Task: estimate the DD-PBE0 on HSE06 geometries result for Hf on Al's site next to Mg on Al's site in wurtzite AlN (space group P63mc) (charge -1, spin 1/2, about Cs symmetry, nucleus: Al with 4 N at 1.87 to 1.91 Å, 3.25 Å from the atom with the most spin) (remark: the isotropic part lacks core polarization).
Answer: isotropic ²⁷Al hyperfine coupling a 39.3 MHz and axial ²⁷Al hyperfine coupling b (A∥ = a + 2b) 1.77 MHz

Q: What does DD-PBE0 on HSE06 geometries give for the aluminum vacancy complexed with a hydrogen interstitial in theta-aluminum(III) oxide (space group C2/m) (charge +1, spin 3/2, on the Al site with 4 O at a mean 1.77 Å, about Cs symmetry, nucleus: Al with 6 O at 1.85 to 2.01 Å, 1.91 Å from the atom with the most spin, mean of 2 alike) (remark: the isotropic part lacks core polarization)?
A: The isotropic ²⁷Al hyperfine coupling a is -7.90 MHz and the axial ²⁷Al hyperfine coupling b (A∥ = a + 2b) is 0.40 MHz.